According to r2SCAN meta-GGA, Ga at the B position (Ga_B) in B₂CRh₂Th (space group I4/mmm, No. 139) (1-in-10 replacement) has a DOS near EF (about ±0.4 eV) of 0.218 states/eV per atom.
According to HSE06 hybrid DFT, a neutral Pt-on-La antisite in La2Pt4AuSn3 (space group P-4m2) (30-atom cell) has a DOS near EF (about ±0.4 eV) of 0.461 states/eV per atom.
According to HSE12, Ag at the Ni position (Ag_Ni) (site 3 of 4) in Co₂Fe₃Ni₇ (space group Pm, No. 6) (1-in-14 replacement) (remark: doubtful: the cells may be in different spin or electronic states, so their differences needn't come from the stated change) has a DOS near EF (about ±0.4 eV) of 0.141 states/eV per atom, a spin polarisation in the vicinity of the Fermi level of 20.92 %, a total spin moment ms of the cell of 37.9 Bohr magnetons and a maximum local spin moment of 3.486 Bohr magnetons.
According to DFT (PBEsol), a neutral Cl-on-Cu antisite in La5Cu4P4O4Cl2 (space group I4/mmm) (38-atom cell) (remark: doubtful: the cell, or its vacuum, may be too small for this result) has a DOS near EF (about ±0.4 eV) of 0.175 states/eV per atom.
According to N12-SX, Ag at the Mg position (Ag_Mg) in Al₂HfMg (space group P4/mmm, No. 123) (1-in-8 replacement) has a DOS near EF (about ±0.4 eV) of 0.234 states/eV per atom.
According to HISS, In at the Al position (In_Al) in AlSi₂Ta₅ (space group Fmmm, No. 69) (1-in-4 replacement) has a DOS near EF (about ±0.4 eV) of 0.194 states/eV per atom.
According to rVV10, a neutral Se vacancy (next to 1 Hf and 2 Ta) in Hf3TaS2Se6 (space group P2/m) (36-atom cell) has a DOS near EF (about ±0.4 eV) of 0.276 states/eV per atom.
At the r2SCAN meta-GGA level, Ge at the Al position (Ge_Al) (site 4 of 4) in AgAl₄CuPt₂ (space group Pmm2, No. 25) (1-in-16 replacement) shows a DOS near EF (about ±0.4 eV) of 0.275 states/eV per atom.
At the DFT (PBEsol) level, Cd at the Mg position (Cd_Mg) in Mg₂Pd₅Y (space group I4/mmm, No. 139) (1-in-8 replacement) shows a DOS near EF (about ±0.4 eV) of 0.344 states/eV per atom.
At the DFT-LDA level, Mn substituting for Ni in Ti3NiGe2Si2 (space group Pm) (1 in 4) shows a DOS near EF (about ±0.4 eV) of 0.642 states/eV per atom, a spin polarisation in the vicinity of the Fermi level of 0.75 %, a total spin moment ms of the cell of 2.303 Bohr magnetons and a maximum local spin moment of 2.409 Bohr magnetons.
According to HSE06 hybrid DFT, a neutral Ba vacancy (V_Ba) (site 2 of 2) in Ba₃BiO₉Sn₂ (space group P3̄m1, No. 164) (periodic cell with 30 atoms) (remark: doubtful: the average over energy may be far from the value at the Fermi level itself, and can even change the other way) has a DOS near EF (about ±0.4 eV) of 0.138 states/eV per atom.
According to r2SCAN meta-GGA, a neutral Ni-on-Co antisite in Co4NiSi5 (space group P4/m) (30-atom cell) (remark: doubtful: the cell may not be fully relaxed) has a DOS near EF (about ±0.4 eV) of 0.432 states/eV per atom, a spin polarisation in the vicinity of the Fermi level of -19.10 %, a total spin moment ms of the cell of 4.484 Bohr magnetons and a maximum local spin moment of 0.676 Bohr magnetons.
At the r2SCAN meta-GGA level, Ga at the Zn position (Ga_Zn) in Cu₄Zn₃ (space group R3̄, No. 148) (1-in-12 replacement) shows a DOS near EF (about ±0.4 eV) of 0.254 states/eV per atom.
According to r2SCAN meta-GGA, C substituting for N in Mo3Ni2N (space group P4132) (1 in 4) (remark: doubtful: the average over energy may be far from the value at the Fermi level itself, and can even change the other way) has a DOS near EF (about ±0.4 eV) of 0.664 states/eV per atom.
At the HSEsol level, a neutral Rh vacancy (V_Rh) in Rh₃Ti₅ (space group Im3̄m, No. 229) (periodic cell with 32 atoms) shows a DOS near EF (about ±0.4 eV) of 0.824 states/eV per atom.
At the WC level, HfZr5In8 (space group Cmmm) shows a DOS near EF (about ±0.4 eV) of 0.700 states/eV per atom.